With DFT-PBEsol, we obtain for LiLuZn (P-62m) a density of states N(E) averaged over approximately EF ± 0.2 eV of 0.816 states/eV per atom.
Calculations on IrRhPt10 (I4/mmm) (+3% (001) biaxial strain, out-of-plane dimension fixed) with DFT-PBEsol (remark: without LO-TO splitting) yield a highest optical phonon frequency at Γ of 184 cm^-1.
Calculations on HfGe3S2Se6 (Pm) with rVV10 yield an E_form of -0.40 eV/atom.
With DFT-HSE06, we obtain for CuInSe2 (R3m) a theoretical band gap of 0.00 eV. In the lab, CuInSe2 (phase not stated) shows a band gap of 1.01 eV (300 K, slightly Cu-poor, about 23% Cu).
Calculations on YAlF6 (Fm-3m) ((001) in-plane biaxial strain of +1.5%) with DFT-HSE06 yield a theoretical direct gap Eg,dir of 9.391 eV, an E_strained − E_unstrained of 5.607 meV atom⁻¹ and a half-trace of the in-plane stress tensor (compression negative) of 3.670 GPa.
With DFT-PBEsol, we obtain for ordered Hg0.25Cd0.25Zn0.5Te (P-4m2) (remark: without LO-TO splitting) a highest optical phonon frequency at Γ of 184 cm^-1.
With DFT-HSE06, we obtain for ZnIn2O2Se2 (C2) a theoretical density of 5.287 g cm⁻³, a mean nearest-neighbour (NN) spacing of 2.175 Å, a unit-cell parameter a of 7.241 Å, a cell length b of 10.41 Å, a cell length c of 5.410 Å and a lattice angle β of the conventional cell of 131.7 deg.
With r²SCAN-L, we obtain for LaCuNiP2 (I-4m2) an average volume per atom of 16.6 A^3/atom.
With DFT-r2SCAN, we obtain for cubic Na2S an E_form of -1.29 eV/atom. As measured, it has a formation enthalpy of -89.8 kcal/mol, or -1.3 eV/atom (291 K).
Calculations on Y3PdZn2 (P-3m1) with SOGGA yield a density of states N(E) averaged over approximately EF ± 0.2 eV of 0.572 states/eV per atom.
With PBEsol+U, we obtain for BaFeSeO6 (P312) (remark: without LO-TO splitting) a highest optical phonon frequency at Γ of 691 cm^-1.
Calculations on MoAs2 (C2/m) with DFT-r2SCAN yield a density of states N(E) averaged over approximately EF ± 0.2 eV of 0.329 states/eV per atom, a G_Hill of 94.96 GPa, an E_VRH of 235.2 GPa, a Poisson's ratio (Hill) of 0.239, a polycrystalline P-wave velocity of 5.877 km s⁻¹ and a transverse wave speed cT in a polycrystalline solid of 3.443 km s⁻¹.
Calculations on PtSnSeS2 (C2/m) with HISS yield a theoretical direct gap Eg,dir of 2.326 eV.
Calculations on B4P3N (Imm2) ((010) in-plane biaxial strain of +1%) with GFN1-xTB (tight binding) yield a lowest ω_opt(Γ) (< 0 if imaginary) of -180.4 cm^-1.
Calculations on ScIr2Ga (Fm-3m) ((110) in-plane biaxial strain of +1%) with SevenNet-l3i5 (machine-learned potential) yield a lowest ω_opt(Γ) (< 0 if imaginary) of 102.8 cm^-1.
With HLE16, we obtain for HgZn4STe4 (I-4) an electron band mass of 0.15 m_e.
Calculations on Ag2HgSiS2Se2 (Fmm2) with DFT-HSE06 yield a lowest ω_opt(Γ) (< 0 if imaginary) of 19.78 cm^-1.
Calculations on ordered In0.5Ga0.5S0.75Se0.25 (Cm) (+3% (100) biaxial strain, out-of-plane dimension fixed) with SevenNet-0+D3(BJ) (machine-learned potential) (remark: without LO-TO splitting) yield a highest optical phonon frequency at Γ of 292 cm^-1.
With DFT-PBEsol, we obtain for LaTeO (I4/mmm) (remark: without LO-TO splitting) a highest optical phonon frequency at Γ of 396 cm^-1.
With DFT-PBEsol, we obtain for ordered CaS0.75Se0.25 (P4/mmm) (P = 1.5 GPa) (remark: without LO-TO splitting) a highest optical phonon frequency at Γ of 285 cm^-1.
With SevenNet-l3i5+D3(BJ) (machine-learned potential), we obtain for La3NOS2 (C2/m) an average volume per atom of 21.7 A^3/atom.
Calculations on ZrPd3 (Pm-3m) with EAM (force field) (remark: without LO-TO splitting) yield a highest optical phonon frequency at Γ of 211 cm^-1.
Calculations on MgHgSe2 (R-3m) with DFT-r2SCAN yield a theoretical density of 5.645 g cm⁻³, a mean nearest-neighbour (NN) spacing of 2.516 Å, a unit-cell parameter a of 4.160 Å, a cell length c of 22.55 Å and an average distance from the Se site to its 4 nearest neighbors of 2.664 Å.
With DFT-r2SCAN, we obtain for TiNiCuAl (F-43m) (+1% biaxial strain in the (001) plane, other dimensions held) a mean nearest-neighbour (NN) spacing of 2.576 Å, a shortest center-to-vertex distance in the Cu coordination polyhedron of 2.576 Å and a distance from Cu to its farthest first-shell neighbor of 2.576 Å.
With MACE-MPA-0 (machine-learned potential), we obtain for Cu2MnSnSSe3 (Cm) an average volume per atom of 23.3 A^3/atom.
Calculations on AuAl (P4/nmm) with DFT-PBEsol yield a bulk modulus B of 116 GPa.
With MACE-MPA-0 (machine-learned potential), we obtain for In3AlN3Sb (R3m) an average volume per atom of 19.9 A^3/atom.
With PET-OMAD-S (machine-learned potential), we obtain for MoAl (Cmmm) a bulk modulus B of 186 GPa.
Calculations on Mg2ZnP2 (P3m1) with DFT-HSE06 yield a theoretical direct gap Eg,dir of 2.183 eV.
Calculations on BaSr3Mg2Sb4 (Cm) with DFT-r2SCAN yield a static εr of 14.5.
Calculations on ordered Cs0.5Rb0.5CaBi (P4mm) with BLYP yield a lowest ω_opt(Γ) (< 0 if imaginary) of 35.39 cm^-1.
With DFT (LDA), we obtain for ordered Ba0.5Sr0.5AgP0.5As0.5 (Imm2) (remark: doubtful: it includes the strain energy of another functional's geometry) an enthalpy of mixing ΔH_mix from the P-6m2 end members Sr2Ag2PAs and Ba2Ag2PAs of 9.163 meV atom⁻¹.